{"compound": "Mg2HgZnS4", "space_group": "P3m1", "method": "HSE06", "calculated band-gap energy [eV]": 2.1}
{"compound": "Sc₅GeTe₄", "space_group": "I4/m, no. 87", "method": "r2SCAN+D3(BJ)-ATM+SOC", "calculated band-gap energy [eV]": 0.0}
{"compound": "Sc₃Ga₂N₅", "space_group": "Immm, no. 71", "system": "(010) surface plane, 8.9 Å thick film", "method": "HISS", "calculated band-gap energy [eV]": 2.6}
{"compound": "Cu₂Sb₃", "space_group": "R-3c, no. 167", "system": "(10-11) surface plane, 8.4 Å thick film", "method": "HSE06", "calculated band-gap energy [eV]": 0.0}
{"compound": "LaCo2Ga5", "space_group": "Immm", "system": "(100) surface, 9.9 Å film", "method": "r2SCAN+rVV10", "calculated band-gap energy [eV]": 0.0}
{"compound": "Hf₂NbAl", "space_group": "Cmcm, no. 63", "system": "(010) surface plane, 9.9 Å thick film", "method": "PBEsol", "calculated band-gap energy [eV]": 0.0}
{"compound": "ZrTiC₂", "space_group": "R-3m, no. 166", "system": "(11-20) surface plane, 9.5 Å thick film", "method": "r2SCAN+rVV10", "calculated band-gap energy [eV]": 0.0}
{"compound": "RbNa₂NiO₂", "space_group": "I4/mmm, no. 139", "system": "(100) surface plane, 6.9 Å thick film", "method": "HISS", "calculated band-gap energy [eV]": 2.2}
{"compound": "SrSnZnSb₂", "space_group": "Cmc2₁, no. 36", "method": "MS-PBEl", "calculated band-gap energy [eV]": 0.0}
{"compound": "thortveitite-type Co₂As₂O₇", "system": "(110) surface plane, 14.9 Å thick film", "method": "HSE06", "calculated band-gap energy [eV]": 3.7}
{"compound": "Li₄CuNCl₂", "space_group": "Immm, no. 71", "system": "(010) surface plane, 14.7 Å thick film", "method": "HSE06", "calculated band-gap energy [eV]": 0.9}
{"compound": "Hf5NbRu6", "space_group": "Immm", "method": "r2SCAN+SOC", "calculated band-gap energy [eV]": 0.0}
{"compound": "TaNb2", "system": "(001) film, about 10 Å thick, with V for the outermost Nb", "method": "HSE06", "calculated band-gap energy [eV]": 0.0}
{"compound": "Hf₂AlGa₅", "space_group": "Cmmm, no. 65", "method": "HSE06", "calculated band-gap energy [eV]": 0.0}
{"compound": "SmOF", "space_group": "Pnma, no. 62", "system": "(001) surface plane, 3.4 Å thick film", "method": "HSE12", "calculated band-gap energy [eV]": 5.4}
{"compound": "Sr2TcO4", "space_group": "I4/mmm", "system": "(001) surface, 6.4 Å film", "method": "r2SCAN", "calculated band-gap energy [eV]": 0.0}